Compound & Space group & Case & Method & Remark & Result \\
\hline
formation of In(CH2)(CH3)2 and H2O from In(CH3)3 and OH via gas-phase abstraction & - & - & transition-state theory with Eckart tunneling on CCSD(T)//ωB97X-D3(BJ) & this method's rates of abstraction were about tenfold off measurements; in ωB97M-V at 300 °C it's limited by collisions, so only an upper bound; overstated, as the saddle lies below the reactants; its basis overbinds saddles with such heavy atoms, so the barrier is probably too low & common logarithm of the high-pressure limiting rate coefficient in cm³ molecule⁻¹ s⁻¹ at 100 °C -9.2; common logarithm of the high-pressure limiting rate coefficient in cm³ molecule⁻¹ s⁻¹ at 200 °C -9.2; common logarithm of the high-pressure limiting rate coefficient in cm³ molecule⁻¹ s⁻¹ at 300 °C -9.2; common logarithm of the high-pressure limiting rate coefficient in cm³ molecule⁻¹ s⁻¹ at 400 °C -9.2 \\
methylated amorphous SiO2 with 2.8 Si-CH3/nm² and 1.4 OH/nm² (model of SiOCH) & - & tricarbonyl(1,3-cyclohexadiene)ruthenium adsorbed on a full inhibitor layer of bis(dimethylamino)dimethylsilane (bound by SiMe2(NMe2)2 + H* → SiC4H12N* + C2H7N; 0.7 per nm²), 1.45 nm² of surface per supercell & transition-state theory on optB88-vdW//r²SCAN+rVV10 & not checked against measurements; one patch of a glass that a learned potential made; the slab may have a lower form; with estimated vibrations & log10 of the molecular desorption rate constant in s⁻¹ at 150 °C 9.5; log10 of the molecular desorption rate constant in s⁻¹ at 250 °C 11.1; log10 of the molecular desorption rate constant in s⁻¹ at 350 °C 12.2 \\
amorphous InGaZnO4 (cooled at 3 K/ps) & - & O atom (neighbours Ga at 1.81 Å (which has 4 O), Zn at 1.89 Å (3 O), Zn at 1.97 Å (4 O); 2.97 Å from the defect) at an O vacancy holding one H (charge +1; as H on metal; the missing O was bonded to 2 Ga and 2 Zn; nearest metals Zn at 1.6 Å, Zn at 2.2 Å, Ga at 2.3 Å, Ga at 2.6 Å and Ga at 3.5 Å) & r2SCAN meta-GGA & not checked against measurements; a learned potential made the glass; without the cell's charged background, about 0.2 eV higher per unit of positive charge; with the core hole its sign may differ & initial-state oxygen 1s core-electron binding energy minus its mean value in the film without defects -0.59 eV; initial-state O 1s core-level binding energy shift relative to the same atom in the defect-free structure -0.94 eV \\
F-covered Rh(111) (4.0 F atoms per nm² on the terrace) & - & etch step *RhF3 + *F → RhF4(g) (the Rh is an adatom, and takes F from the terrace), periodic surface cell, 0.99 nm² in area & rev-vdW-DF2//r²SCAN+rVV10 & not checked against measurements; its electronic state is in doubt; r2SCAN+rVV10's magnetism here may be an artefact; the open-shell product is less sure & ΔE_rxn including desorption of the products 3.51 eV; desorption energy of the product molecule 3.66 eV; product desorption energy from the most stable adsorption geometry found 3.80 eV \\
1 ML H(fcc)/Ru(0001) & - & surface Ru atom (bonded to 2 H and 9 Ru; level with the adsorbate-free surface's top heavy atom; one of 2 alike) beside reacted hexafluorobutadiene (turned into C4HF6 (with H from the slab, on Ru)), adsorption density 0.99 nm⁻² & RPBE ΔSCF on r²SCAN+rVV10 geometries & its lab check passed, but had no case like this; other products may be lower & Ru 3d5/2 binding energy (referenced to the Fermi level, calibrated to one measured line) 279.73 eV; Ru 3d5/2 chemical shift referenced to the substrate's own Ru 3d5/2 line -0.27 eV \\
gaseous Si(GeH3)Cl3 & - & name: trichloro(germyl)silane & ωB97M-V without VV10//ωB97X-D3(BJ) & - & μ 1.45 D \\
Ruddlesden-Popper phase Ca4Sn3O10 & - & stress-free, space group P21/c, the ideal Ruddlesden-Popper cell's axes a ≤ b, single domain at 0 K and fixed strain & DFT (PBEsol) & the Ruddlesden-Popper cell can't hold tilts that may lower it & ε_s along a 14.8; zero-frequency dielectric constant for E ∥ b 14.8; static ε_r along c 16.6 \\
Cu & Fm-3m & intrinsic stacking fault on (111), under 2% compressive biaxial strain in the plane & r2SCAN meta-GGA & rough & dilatation normal to the fault plane 0.01 Å \\
hexagonal AlN & P63mc, No. 186 & wurtzite phase, under pure shear stress on the (0001) plane in the [1-100] direction & RPBE & not checked against measurements & shear strain (engineering) at peak stress 28 % \\
gaseous HfCl4(OH2) & - & name: aquatetrachlorohafnium & PBE0-D3(BJ)//ωB97X-D3(BJ) & not checked against measurements & VIE 10.84 eV; adiabatic ionization energy (AIE) 10.01 eV; vertical first electron affinity 0.46 eV; adiabatic electron affinity 0.92 eV; first VDE of the corresponding monoanion 1.97 eV \\
wurtzite-structure AlN with 33.3% of its cation sites occupied by Gd & - & (0001) film, 0% biaxial strain, one Al32Gd16N48 SQS, single-domain & DFT (PBEsol) & not checked against measurements & second-order elastic constant C11 234 GPa; second-order elastic constant C12 124 GPa; second-order elastic constant C13 117 GPa; second-order elastic constant C33 220 GPa; second-order elastic constant C44 65 GPa \\
BaTiO3 (perovskite) & - & (111) film at +2% biaxial strain, space group Cm, pseudocubic axes a ≤ b ≤ c & PBEsol on r²SCAN+rVV10 geometries & not checked against measurements & site-averaged aa component of the O Born effective charge tensor -2.87 e; mean Born charge of oxygen in the b direction -2.84 e; Born effective charge along c averaged over all O ions -2.84 e \\
rutile TiO2 with 1 La for Ti and 1 V for Ti in 8 formula units & - & lowest arrangement found, stress-free, space group P1 & r²SCAN+rVV10 & not checked against measurements; the rutile cell is partly reconstructed & La effective coordination number 6; maximum displacement d_max of La from its ideal site 0.23 Å; ⟨V–X⟩ bond length 1.744 Å; min. V bond length 1.662 Å; V effective coordination number 3.7; maximum displacement d_max of V from its ideal site 0.43 Å \\
N absorbed interstitially just under the (111) surface of Mo & - & N coverage of 1.9 atoms/nm², most favorable site at most 2.15 Å beneath the surface & rev-vdW-DF2 & this method missed its lab check on pure metals & incorporation energy of N with μ_N = E(NH3) − 3/2 E(H2) (gas-phase molecules, negative when exothermic) 0.89 eV; ΔE vs. N(ads) 1.63 eV \\
Al vacancy complexed with substitutional O on the N site at the 180° (10-10) domain wall in wurtzite AlN & - & zigzag IDB* with a defect of charge -2 per 93 Å² of wall, located at (0.333, 0.667, 0) and (-0.333, 0.333, 0) in non-polar parent coordinates & r²SCAN+rVV10 & not checked against measurements; uncorrected for its images' field, which can attract the wall & binding energy of the defect to the domain wall, positive for attraction 0.637 eV; magnitude of the defect energy difference between the two domains 0.000 eV \\
AlH2* on Ir(111) & - & - & rev-vdW-DF2 & this method missed its lab check; a bond is so stretched that an adsorbate may be little more than its pieces & formation energy relative to Al(s) and H2(g) -2.32 eV \\
PO on Al/Sc-terminated Al3Sc(111) & - & - & rev-vdW-DF2 & this method missed its lab check & formation energy referenced to gas-phase H2O, PH3 and H2 -1.44 eV \\
amorphous ternary oxide containing indium and gallium in a mole ratio of 3 to 1 & - & In atom (bonded to 5 O and 1 H; to 5 O without the defect; 1.97 Å from the defect) at an O vacancy holding one H (charge +1; as H on metal; the missing O was bonded to 3 In and 1 Ga; nearest metals In at 2.0 Å, In at 2.2 Å, In at 2.3 Å, Ga at 2.9 Å and In at 3.7 Å) & r2SCAN meta-GGA & not checked against measurements; a learned potential made the glass; without the cell's charged background, about 0.2 eV higher per unit of positive charge; with the core hole its sign may differ & initial-state indium 1s core-electron binding energy minus its mean value in the film without defects 0.19 eV; initial-state In 1s core-level binding energy shift relative to the same atom in the defect-free structure 0.25 eV \\
amorphous mixed oxide of indium, gallium and zinc in the atomic proportions 1:2:1 & - & Zn atom (neighbours O at 1.89, 1.95 and 1.97 Å; nearest metal Ga at 2.85 Å; 1.75 Å from the defect) at an O vacancy (charge +1; the missing O was bonded to 2 Ga and 1 Zn; nearest metals Zn at 1.8 Å, Ga at 1.8 Å, Ga at 2.9 Å, Ga at 3.2 Å and Ga at 3.2 Å) & HSE06 on r²SCAN geometries & not checked against measurements; a learned potential made the glass; the isotropic part lacks core polarization; this form is never the stable one in HSE06 & contact hyperfine coupling to the Zn-67 nucleus 91.0 MHz; principal ⁶⁷Zn HFCC (smallest in magnitude) 81.0 MHz; intermediate-magnitude principal value of the ⁶⁷Zn hyperfine tensor 84.0 MHz; ⁶⁷Zn hyperfine principal value (largest in magnitude) 108 MHz \\
surface dissociation step Al(CH3)Cl2* + * → Al(CH3)Cl* + Cl* on Al/Rh-terminated RhAl(110) & - & - & optB88-vdW//rev-vdW-DF2 & the same calculation in rev-vdW-DF2 missed its lab check; no saddle was found on the path & activation energy along the proposed path, from the adsorbed reactant 0.03 eV; top of the proposed energy profile, with the gas-phase reactant as the zero of energy -1.77 eV \\
Pd–Au pair (neutral atoms, isolated) & - & lowest-energy electronic solution found, classical scattering integral over the repulsive part of the pair potential, Au impact on Pd at rest, energy as E_lab & scalar-relativistic r²SCAN & not checked against measurements & nuclear stopping cross section at 285 eV 705 eV Å²; nuclear stopping cross section at 855 eV 1390 eV Å²; nuclear stopping cross section at 2851 eV 2700 eV Å²; nuclear stopping cross section at 8553 eV 4590 eV Å² \\
W(110)-supported Cu4 cluster & - & unreacted adsorbed state & DFT (PBEsol) & the same calculation in r2SCAN+rVV10 missed its lab check & energy of the heaped or upright form less the flat-lying form 1.32 eV \\
non-crystalline Ga2O3 & - & O atom (neighbours Ga at 1.82 Å (which has 5 O), Ga at 1.84 Å (4 O), Ga at 1.89 Å (4 O); 3.07 Å from the defect) at an O vacancy (charge +2; the missing O was bonded to 3 Ga; nearest metals Ga at 2.2 Å, Ga at 2.4 Å, Ga at 2.7 Å, Ga at 3.4 Å and Ga at 3.5 Å), smeared by 1 eV, energy axis anchored to the peak position measured for ZnO & r²SCAN with half a core hole & such values missed their lab check; a learned potential made the glass & E_onset (O K-edge, σ = 0.25 Mb) 533.51 eV; O K-edge XAS intensity-weighted average energy (IWAE, 528–548 eV) 539.57 eV; oxygen K-edge absorption peak energy (1st of 3 peaks) 535.5 eV; O K-edge photoabsorption peak location (no. 2 of 3) 537.1 eV; O K-edge XAS peak energy E_peak (3rd of 3) 539.2 eV \\
gas-phase reaction Al(C2H5)2F → AlH(C2H5)F + C2H4 & - & - & transition-state theory on r²SCAN-D4//PBE0-D3(BJ) with Lindemann falloff & the same calculation in ωB97M-V missed its lab check on main-group rates; the saddle lies below the separated products & log10 of the pressure-dependent rate constant in s⁻¹ at 300 °C and 100 Pa of N2 1.0 \\
2H-WS2 & - & tungsten-site yttrium (Y_{W}) & HSE06 hybrid DFT & not checked against measurements & transition level ε(-/2-) measured from the VBM 0.96 eV; transition level ε(-/2-) measured down from the CBM 0.63 eV \\
amorphous HfO2 with 6.7 OH per nm² & - & tetrakis(dimethylamido)hafnium adsorbed on a full inhibitor layer of CF3COOH (bound by CF3COOH + OH* → C2O2F3* + H2O; 4.2 per nm²), less one molecule per cell,, 1.19 nm² cell & r²SCAN+rVV10 & not checked against measurements; one patch of a glass that a learned potential made & energy of molecular adsorption, with negative values meaning bound -0.95 eV \\
zinc blende ZnO with Be on 16.7% of the cation sites & - & stress-free, one quasi-random Zn40Be8O48 cell & r2SCAN meta-GGA & not checked against measurements & relative energy with respect to the wurtzite phase 13.7 meV per formula unit \\
SiMe3(OH) adsorbed on bare cubic TaN(100), distorted & - & non-dissociative adsorption, θ = 0.65 nm⁻² & r²SCAN+rVV10 & this method missed its lab check; the thin slab distorts; the surface is metastable, as it has a lower form; at best metastable, as a reacted form is lower in r2SCAN+rVV10 & adsorption energy, defined as E(adsorbate/surface) − E(surface) − E(free adsorbate) -1.46 eV \\
4H-SiC & P63mc, No. 186 & chlorine–vacancy complex (Cl_{C}–V_{C}), most stable geometry for each charge state & HSE06 hybrid DFT & not checked against measurements & lowest eigenvalue of the elastic dipole tensor in charge state +3, with the Fermi level at the VBM (positive for lattice expansion) 4.2 eV; middle eigenvalue of the elastic dipole tensor, charge state +3, E_F at the valence band maximum (positive for lattice expansion) 11.5 eV; largest principal value of the elastic dipole tensor in charge state +3 with the Fermi level at the VBM (positive for lattice expansion) 22.7 eV \\
amorphous mixed oxide of indium, gallium and zinc in the atomic proportions 2:1:1 & - & Ga atom (bonded to 4 O; 2.56 Å from the defect) at an O vacancy (charge +2; the missing O was bonded to 1 In and 2 Ga; nearest metals Ga at 2.3 Å, In at 2.5 Å, Ga at 2.6 Å, In at 3.1 Å and In at 3.6 Å) & r2SCAN meta-GGA & not checked against measurements; a learned potential made the glass; without the cell's charged background, about 0.2 eV higher per unit of positive charge; with the core hole its sign may differ & initial-state gallium 1s core-electron binding energy minus its mean value in the film without defects -0.46 eV; initial-state Ga 1s core-level binding energy shift relative to the same atom in the defect-free structure -0.24 eV \\
an isolated pair of neutral Li and Y atoms & - & lowest electronic state found, spin-unrestricted & scalar-relativistic MP2 & unlike r2SCAN's & N_α − N_β at R = 0.4 Å 2 \\
gaseous Ru(CO)4(PH3) & - & name: tetracarbonyl(phosphine)ruthenium & ωB97M-V without VV10//ωB97X-D3(BJ) & - & μ 3.23 D \\